Computed values

formula & system & functional & remark & In, Ga and H hyperfine-induced ESR width (SD of the full spectrum about its centre) [mT] & standard deviation of the complete electron paramagnetic resonance line shape from hyperfine coupling to all indium, gallium and hydrogen nuclei but the single largest contributor [mT] & spin-density participation ratio normalised to a cell of about 170 atoms \\
\hline
amorphous indium gallium zinc oxide with an atomic ratio of In:Ga:Zn = 3:1:2 & O vacancy holding one H (charge 0; as H on metal; the missing O was bonded to 2 In and 1 Ga; nearest metals Ga at 1.8 Å, In at 2.4 Å, In at 2.5 Å, Ga at 3.1 Å and Zn at 3.2 Å) & DFT (r2SCAN) & not checked against measurements; a learned potential made the glass; it may ionize in a larger cell; this form is never the stable one in HSE06 & 700.3 & 20.1 & 0.031 \\
amorphous Ga-Zn-O with Ga:Zn = 5:1 & O vacancy with two H 2.3 and 2.4 Å away (charge +1; as H2; the missing O was bonded to 3 Ga; the metals nearest to the vacant site are Ga at 1.7 Å, Ga at 2.6 Å, Ga at 2.8 Å, Ga at 2.9 Å and Ga at 3.4 Å) & DFT (r2SCAN) & not checked against measurements; a learned potential made the glass; this form is never the stable one in HSE06 & 161.5 & 4.7 & 0.018 \\